Zn at the Σ13 symmetric tilt grain boundary of fcc Cu with boundary plane (320) and tilt axis [001] (solute swapped for a Cu atom 1.7 Å from the plane of the boundary, one per 0.69 nm² of boundary area) was studied in r²SCAN (remark: this method missed its lab check), where its E_seg relative to a substitutional site in bulk Cu (negative if bound) equals -0.09 eV.